[r2SCAN] ZnFe6V5 (Immm, orthorhombic): Bader volume averaged over V sites = 10.7 Å3, Bader volume averaged over Fe sites = 14.3 Å3, Bader volume averaged over Zn sites = 13.2 Å3
[r2SCAN+rVV10] Li4Pa3NpTe8 (R-3m): Bader volume averaged over Li sites = 4.2 Å3, Bader volume averaged over Pa sites = 24.4 Å3, Bader volume averaged over Np sites = 23.3 Å3, Bader volume averaged over Te sites = 43.4 Å3
[r2SCAN+rVV10] MgGdKSe3 (Cmcm, orthorhombic): Bader volume averaged over K sites = 22.4 Å3, Bader volume averaged over Gd sites = 17.5 Å3, Bader volume averaged over Mg sites = 6.3 Å3, Bader volume averaged over Se sites = 41.5 Å3
[r2SCAN+rVV10] ScCs2Te3 (Cmcm, orthorhombic): Bader volume averaged over Cs sites = 41.5 Å3, Bader volume averaged over Sc sites = 12.8 Å3, Bader volume averaged over Te sites = 53.4 Å3
[r2SCAN] ZnCdO2 (Cmc21, orthorhombic): Bader volume averaged over Cd sites = 14.9 Å3, Bader volume averaged over Zn sites = 10.7 Å3, Bader volume averaged over O sites = 13.0 Å3
[r2SCAN] AlMoZr (Amm2, orthorhombic): Bader volume averaged over Zr sites = 15.9 Å3, Bader volume averaged over Mo sites = 23.1 Å3, Bader volume averaged over Al sites = 14.7 Å3
[r2SCAN] La5Cu2Au5 (C2/m): Bader volume averaged over La sites = 23.0 Å3, Bader volume averaged over Cu sites = 17.7 Å3, Bader volume averaged over Au sites = 30.2 Å3
[r2SCAN+U] cubic K2Mn2S3O12: Bader volume averaged over K sites = 20.5 Å3, Bader volume averaged over Mn sites = 10.0 Å3, Bader volume averaged over S sites = 3.5 Å3, Bader volume averaged over O sites = 15.8 Å3
[r2SCAN] Y3RhIr2In2Sn (Amm2): Bader volume averaged over Y sites = 15.1 Å3, Bader volume averaged over Rh sites = 22.4 Å3, Bader volume averaged over Ir sites = 28.7 Å3, Bader volume averaged over In sites = 21.4 Å3, Bader volume averaged over Sn sites = 22.1 Å3
[r2SCAN] CuPd2Hf (P4/mmm, tetragonal): Bader volume averaged over Hf sites = 12.7 Å3, Bader volume averaged over Pd sites = 18.5 Å3, Bader volume averaged over Cu sites = 12.8 Å3
[r2SCAN] Ba3Pd3Au (C2/m): Bader volume averaged over Ba sites = 28.7 Å3, Bader volume averaged over Pd sites = 30.4 Å3, Bader volume averaged over Au sites = 29.0 Å3
[r2SCAN] PdIrB (Fdd2, orthorhombic): Bader volume averaged over Ir sites = 15.9 Å3, Bader volume averaged over Pd sites = 15.0 Å3, Bader volume averaged over B sites = 6.2 Å3